First-principles data

r2SCAN+rVV10 predicts that a wurtzite Al0.67Sc0.33N(0001) film sandwiched between Ti-terminated TiN(111) electrodes under short-circuit conditions (8 cation planes thick, ordered alloy with zigzag chains of the rarer cation, rock-salt TiN strained to fit the film, abrupt single-domain model, with Nb in place of the metal of the electrode's first plane at its top interface, polarized toward the top interface, at the interface that the polarization points away from) (remark: not checked against measurements; the electrode is strained by up to 5.6%) has a d_int (last cation plane of the film to first plane of the electrode) of 2.46 Å, a rumpling of the electrode's first atomic plane of 0.07 Å, a Bader charge summed over the near half of the electrode, per interface area of 5.79 e/nm², an average net Bader charge of the outermost N in the film of -2.18 e and a maximum N–cation rumpling at the film's termination (positive for N outward) of 0.87 Å.
r2SCAN+rVV10 gives a short-circuited TiN(111)/ZrO2(001)/TiN(111) capacitor with a polar Pca2_1 film and Ti-terminated electrodes (8 cation planes thick, rock-salt TiN strained to fit the film, abrupt single-domain model, polarization counted from cubic fluorite, with 1/2 O removed for each outermost cation at its top interface, polarized toward the top interface, at the interface that the polarization points toward) (remark: not checked against measurements; the film reconstructed here) a d_int (last cation plane of the film to first plane of the electrode) of 2.54 Å, a rumpling of the electrode's first atomic plane of 0.15 Å, a Bader charge summed over the near half of the electrode, per interface area of 2.86 e/nm², an average net Bader charge of the outermost O in the film of -1.46 e and a maximum O–cation rumpling at the film's termination (positive for O outward) of 1.24 Å.
r2SCAN+rVV10 gives a CoAl(001)/PbZr0.5Ti0.5O3(001)/CoAl(001) capacitor (P4mm film, Co-terminated electrodes) under short-circuit boundary conditions (16 cation planes thick, ending in (Zr,Ti)O2 below and PbO above, ordered alloy, CsCl-type CoAl strained to fit the film, abrupt single-domain model, polarized toward the top interface, at the interface that the polarization points away from) (remark: not checked against measurements) a d_int (last cation plane of the film to first plane of the electrode) of 2.19 Å, a rumpling of the electrode's first atomic plane of 0.01 Å, a Bader charge summed over the near half of the electrode, per interface area of 2.44 e/nm², an average net Bader charge of the outermost O in the film of -1.21 e and a maximum O–cation rumpling at the film's termination (positive for O outward) of 0.34 Å.
r2SCAN+rVV10 gives an MFM capacitor at 0 V (ferroelectric: tetragonal P4mm BaTiO3 (001), both electrodes: Pt (001)) (17 cation planes thick, ending in TiO2, fcc Pt strained to fit the film, abrupt single-domain model, with Al in place of all the outermost cations at its top interface, polarized toward the top interface, at the interface that the polarization points away from) (remark: not checked against measurements) a d_int (last cation plane of the film to first plane of the electrode) of 2.14 Å, a rumpling of the electrode's first atomic plane of 0.00 Å, a Bader charge summed over the near half of the electrode, per interface area of 0.36 e/nm², an average net Bader charge of the outermost O in the film of -1.14 e and a maximum O–cation rumpling at the film's termination (positive for O outward) of 0.03 Å.
r2SCAN+rVV10 gives a shorted capacitor of monoclinic (P21/c) Hf0.5Zr0.5O2 (001) between Ni(001) electrodes (8 cation planes thick, ordered alloy, clamped to the polar phase's lattice, twofold axis a along the polar phase's long axis, fcc Ni strained to fit the film, abrupt single-domain model, at the wider of its two interfaces) (remark: not checked against measurements) a d_int (last cation plane of the film to first plane of the electrode) of 2.58 Å, a rumpling of the electrode's first atomic plane of 0.38 Å, a Bader charge summed over the near half of the electrode, per interface area of 0.60 e/nm², a mean magnetic moment in the electrode's first plane of 0.70 μB, an average net Bader charge of the outermost O in the film of -1.25 e and a maximum O–cation rumpling at the film's termination (positive for O outward) of 1.12 Å.
r2SCAN+rVV10 predicts that an MFM capacitor at 0 V (ferroelectric: tetragonal P4mm PbZr0.5Ti0.5O3 (001), both electrodes: Cr (001)) (17 cation planes thick, ending in (Zr,Ti)O2, ordered alloy, bcc Cr strained to fit the film, abrupt single-domain model, at the interface that the polarization points away from) (remark: not checked against measurements) has a d_int (last cation plane of the film to first plane of the electrode) of 2.23 Å, a rumpling of the electrode's first atomic plane of 0.00 Å, a Bader charge summed over the near half of the electrode, per interface area of 3.52 e/nm², an average net Bader charge of the outermost O in the film of -1.26 e and a maximum O–cation rumpling at the film's termination (positive for O outward) of 0.35 Å.
r2SCAN+rVV10 predicts that a short-circuited ZrN(111)/ZrO2(001)/ZrN(111) capacitor with a polar Pca2_1 film and N-terminated electrodes (8 cation planes thick, rock-salt ZrN strained to fit the film, single domain, polarization counted from cubic fluorite, at the interface that the polarization points toward) (remark: not checked against measurements; the electrode is strained by up to 6.2%; an electrode reconstructed; an interface reacted; the film reconstructed here) has a d_int (last cation plane of the film to first plane of the electrode) of 2.02 Å, a rumpling of the electrode's first atomic plane of 1.67 Å, a Bader charge summed over the near half of the electrode, per interface area of -0.85 e/nm², an average net Bader charge of the outermost O in the film of -1.33 e and a maximum O–cation rumpling at the film's termination (positive for O outward) of 1.04 Å.
r2SCAN+rVV10 gives a shorted capacitor of polar (Pca21) Hf0.5Zr0.5O2 (001) between Mo(110) electrodes (8 cation planes thick, ordered alloy, bcc Mo strained to fit the film, abrupt single-domain model, polarization counted from cubic fluorite, with Sc in place of all the outermost cations and 1/2 O removed for each outermost cation at its top interface, polarized toward the top interface, at the interface that the polarization points toward) (remark: not checked against measurements; the film became distorted at an interface; the film reconstructed here) a d_int (last cation plane of the film to first plane of the electrode) of 2.66 Å, a rumpling of the electrode's first atomic plane of 0.19 Å, a Bader charge summed over the near half of the electrode, per interface area of -0.65 e/nm², an average net Bader charge of the outermost O in the film of -1.29 e and a maximum O–cation rumpling at the film's termination (positive for O outward) of 1.27 Å.
r2SCAN+rVV10 predicts that a shorted capacitor of polar (Pca21) Hf0.5Zr0.5O2 (001) between O-ended RuO2(100) electrodes (8 cation planes thick, ordered alloy, rutile RuO2 strained to fit the film, abrupt single-domain model, polarization counted from cubic fluorite, with 1 O added for each outermost cation at its top interface, polarized away from the top interface, at the interface that the polarization points away from) (remark: not checked against measurements; the film reconstructed here) has a d_int (last cation plane of the film to first plane of the electrode) of 2.21 Å, a rumpling of the electrode's first atomic plane of 0.63 Å, a Bader charge summed over the near half of the electrode, per interface area of 1.37 e/nm², an average net Bader charge of the outermost O in the film of -0.75 e and a maximum O–cation rumpling at the film's termination (positive for O outward) of 1.69 Å.
r2SCAN+rVV10 predicts that a shorted capacitor of wurtzite Al0.86Sc0.14N (0001) between V-ended VN(111) electrodes (8 cation planes thick, ordered alloy with zigzag chains of the rarer cation, rock-salt VN strained to fit the film, abrupt single-domain model, at the interface that the polarization points away from) (remark: not checked against measurements) has a d_int (last cation plane of the film to first plane of the electrode) of 2.46 Å, a rumpling of the electrode's first atomic plane of 0.42 Å, a Bader charge summed over the near half of the electrode, per interface area of 5.11 e/nm², an average net Bader charge of the outermost N in the film of -2.19 e and a maximum N–cation rumpling at the film's termination (positive for N outward) of 0.73 Å.
r2SCAN+rVV10 gives a short-circuited metal-insulator-metal stack (metal: Al(111), insulator: wurtzite Al0.86Sc0.14N(0001)) (8 cation planes thick, ordered alloy with zigzag chains of the rarer cation, fcc Al strained to fit the film, abrupt single-domain model, at the interface the polarization points away from) (remark: not checked against measurements; an electrode reconstructed) a d_int (last cation plane of the film to first plane of the electrode) of 2.77 Å, a rumpling of the electrode's first atomic plane of 1.87 Å, a Bader charge summed over the near half of the electrode, per interface area of 6.38 e/nm², an average net Bader charge of the outermost N in the film of -2.35 e and a maximum N–cation rumpling at the film's termination (positive for N outward) of 0.60 Å.
r2SCAN+rVV10 gives a shorted capacitor of wurtzite Al0.67Sc0.33N (0001) on Ti-ended TiN(111) and under W(110) (8 cation planes thick, ordered alloy with zigzag chains of the rarer cation, rock-salt TiN and bcc W strained to fit the film, abrupt single-domain model, polarized toward the top interface, at the interface that the polarization points away from) (remark: not checked against measurements; the bottom electrode is strained by up to 5.6%) a d_int (last cation plane of the film to first plane of the electrode) of 2.46 Å, a rumpling of the electrode's first atomic plane of 0.10 Å, a Bader charge summed over the near half of the electrode, per interface area of 5.88 e/nm², an average net Bader charge of the outermost N in the film of -2.18 e and a maximum N–cation rumpling at the film's termination (positive for N outward) of 0.86 Å.
r2SCAN+rVV10 gives the Ru/o-Hf0.5Zr0.5O2/Ru stack in short circuit ((111)-oriented Pca2_1 film, (0001)-oriented metal) (6 cation planes thick, ordered alloy, hcp Ru strained to fit the film, abrupt single-domain model, polarization counted from cubic fluorite, with Sc in place of all the outermost cations and 1/2 O removed for each outermost cation at its top interface, polarized toward the top interface, at the interface that the polarization points away from) (remark: not checked against measurements) a d_int (last cation plane of the film to first plane of the electrode) of 2.89 Å, a rumpling of the electrode's first atomic plane of 0.15 Å, a Bader charge summed over the near half of the electrode, per interface area of 1.35 e/nm², an average net Bader charge of the outermost O in the film of -1.24 e and a maximum O–cation rumpling at the film's termination (positive for O outward) of 0.98 Å.
r2SCAN+rVV10 predicts that the Mo/o-HfO2/Mo stack in short circuit ((001)-oriented Pca2_1 film, (110)-oriented metal) (8 cation planes thick, bcc Mo strained to fit the film, abrupt single-domain model, polarization counted from cubic fluorite, with 1 O added for each outermost cation at its top interface, polarized toward the top interface, at the interface that the polarization points toward) (remark: not checked against measurements) has a d_int (last cation plane of the film to first plane of the electrode) of 2.73 Å, a rumpling of the electrode's first atomic plane of 0.54 Å, a Bader charge summed over the near half of the electrode, per interface area of 6.98 e/nm², an average net Bader charge of the outermost O in the film of -1.23 e and a maximum O–cation rumpling at the film's termination (positive for O outward) of 1.30 Å.
r2SCAN+rVV10 gives a short-circuited metal-insulator-metal stack (metal: Pt(111), insulator: wurtzite Al0.67Sc0.33N(0001)) (8 cation planes thick, ordered alloy with zigzag chains of the rarer cation, fcc Pt strained to fit the film, abrupt single-domain model, with Ta in place of the metal of the electrode's first plane at its top interface, polarized toward the top interface, at the interface that the polarization points toward) (remark: not checked against measurements; an electrode reconstructed) a d_int (last cation plane of the film to first plane of the electrode) of 2.70 Å, a rumpling of the electrode's first atomic plane of 0.27 Å, a Bader charge summed over the near half of the electrode, per interface area of -2.57 e/nm², an average net Bader charge of the outermost N in the film of -2.23 e and a maximum N–cation rumpling at the film's termination (positive for N outward) of -0.50 Å.
r2SCAN+rVV10 predicts that a short-circuited TiN(111)/Hf0.5Zr0.5O2(001)/TiN(111) capacitor with a polar Pca2_1 film and Ti-terminated electrodes (8 cation planes thick, ordered alloy, rock-salt TiN strained to fit the film, abrupt single-domain model, polarization counted from cubic fluorite, with Al in place of the metal of the electrode's first plane at its top interface, polarized away from the top interface, at the interface that the polarization points toward) (remark: not checked against measurements; the film became distorted at an interface; the film reconstructed here) has a d_int (last cation plane of the film to first plane of the electrode) of 2.61 Å, a rumpling of the electrode's first atomic plane of 0.18 Å, a Bader charge summed over the near half of the electrode, per interface area of 5.62 e/nm², an average net Bader charge of the outermost O in the film of -1.42 e and a maximum O–cation rumpling at the film's termination (positive for O outward) of 1.56 Å.
r2SCAN+rVV10 gives a short-circuited metal-insulator-metal stack (metal: Pt(111), insulator: wurtzite AlN(0001)) (8 cation planes thick, fcc Pt strained to fit the film, single domain, with 1/3 F added for each outermost cation at its top interface, polarized away from the top interface, at the interface that the polarization points away from) (remark: not checked against measurements; an interface reacted) a d_int (last cation plane of the film to first plane of the electrode) of 3.27 Å, a rumpling of the electrode's first atomic plane of 0.93 Å, a Bader charge summed over the near half of the electrode, per interface area of 2.39 e/nm², an average net Bader charge of the outermost F in the film of -0.96 e, an average net Bader charge of the outermost N in the film of -1.73 e and a maximum F–cation rumpling at the film's termination (positive for F outward) of 0.24 Å.